Simulation summary

Cu1 O14 S2 Sm2 Te2 (space group P1̄) / r2SCAN+U / EFG V_zz (Cu): -18.3 ×10²¹ V/m² / (V_xx − V_yy)/V_zz at the Cu site: 0.32 / Cu NQCC (absolute value): 97.5 MHz / highest zero-field quadrupole resonance frequency of the Cu nuclei: 49.6 MHz / EFG V_zz (Te): -49.1 ×10²¹ V/m² / (V_xx − V_yy)/V_zz at the Te site: 0.19
C4 Cu1 Sc3 (space group Immm) / r²SCAN / EFG V_zz (Cu): 2.58 ×10²¹ V/m² / (V_xx − V_yy)/V_zz at the Cu site: 0.58 / Cu NQCC (absolute value): 13.7 MHz / highest zero-field quadrupole resonance frequency of the Cu nuclei: 7.24 MHz / EFG V_zz (C): -1.85 ×10²¹ V/m² / (V_xx − V_yy)/V_zz at the C site: 0.32
ordered CdSe₀.₂S₀.₈ (space group R3m) / r2SCAN+rVV10 / EFG V_zz (Se): 4.23 ×10²¹ V/m² / (V_xx − V_yy)/V_zz at the Se site: 0.00
Na1 O1 Rb1 (space group P4/nmm) / r²SCAN / EFG V_zz (Rb): -0.101 ×10²¹ V/m² / (V_xx − V_yy)/V_zz at the Rb site: 0.00 / Rb NQCC (absolute value): 0.325 MHz / highest zero-field quadrupole resonance frequency of the Rb nuclei: 0.163 MHz / EFG V_zz (Na): 0.61 ×10²¹ V/m² / (V_xx − V_yy)/V_zz at the Na site: 0.00
Sc5Co2Te (space group I4/mcm) / r²SCAN / EFG V_zz (Co): -3.91 ×10²¹ V/m² / (V_xx − V_yy)/V_zz at the Co site: 0.79 / Co NQCC (absolute value): 39.7 MHz / highest zero-field quadrupole resonance frequency of the Co nuclei: 7.94 MHz / EFG V_zz (Te): 7.73 ×10²¹ V/m² / (V_xx − V_yy)/V_zz at the Te site: 0.00
Ca8Rh2Sn (space group C2/m) / r²SCAN / EFG V_zz (Rh): -1.55 ×10²¹ V/m² / (V_xx − V_yy)/V_zz at the Rh site: 0.13 / EFG V_zz (Sn): 7.68 ×10²¹ V/m² / (V_xx − V_yy)/V_zz at the Sn site: 0.59
Sb2 Sc5 Sn2 (space group Cmce) / r²SCAN / EFG V_zz (Sn): 10.2 ×10²¹ V/m² / (V_xx − V_yy)/V_zz at the Sn site: 0.03 / EFG V_zz (Sb): -4.41 ×10²¹ V/m² / (V_xx − V_yy)/V_zz at the Sb site: 0.51 / Sb NQCC (absolute value): 57.9 MHz / highest zero-field quadrupole resonance frequency of the Sb nuclei: 16.6 MHz
Na3Sc2NpS6 (space group C2/m) / r²SCAN / EFG V_zz (Sc): 0.24 ×10²¹ V/m² / (V_xx − V_yy)/V_zz at the Sc site: 0.15 / Sc NQCC (absolute value): 1.25 MHz / highest zero-field quadrupole resonance frequency of the Sc nuclei: 0.268 MHz
Ir4 Rh1 Ti1 (space group Cmmm) / r²SCAN / EFG V_zz (Ti): 1.69 ×10²¹ V/m² / (V_xx − V_yy)/V_zz at the Ti site: 0.61 / Ti NQCC (absolute value): 10.1 MHz / highest zero-field quadrupole resonance frequency of the Ti nuclei: 2.08 MHz / EFG V_zz (Rh): -3.04 ×10²¹ V/m² / (V_xx − V_yy)/V_zz at the Rh site: 0.44
Ag4 S1 Te2 (space group C2/m) / r²SCAN / EFG V_zz (Te): 51.8 ×10²¹ V/m² / (V_xx − V_yy)/V_zz at the Te site: 0.05 / EFG V_zz (S): -7.44 ×10²¹ V/m² / (V_xx − V_yy)/V_zz at the S site: 0.05 / S NQCC (absolute value): 12.5 MHz / highest zero-field quadrupole resonance frequency of the S nuclei: 6.25 MHz
Co2 Ga1 Zr2 (space group Immm) / r²SCAN / EFG V_zz (Zr): 2.53 ×10²¹ V/m² / (V_xx − V_yy)/V_zz at the Zr site: 0.35 / Zr NQCC (absolute value): 10.8 MHz / highest zero-field quadrupole resonance frequency of the Zr nuclei: 3.15 MHz / EFG V_zz (Co): 2.16 ×10²¹ V/m² / (V_xx − V_yy)/V_zz at the Co site: 0.29
Co3 Mn3 S8 (space group R3̄m) / r²SCAN / EFG V_zz (Co): -1.51 ×10²¹ V/m² / (V_xx − V_yy)/V_zz at the Co site: 0.84 / Co NQCC (absolute value): 15.3 MHz / highest zero-field quadrupole resonance frequency of the Co nuclei: 3.04 MHz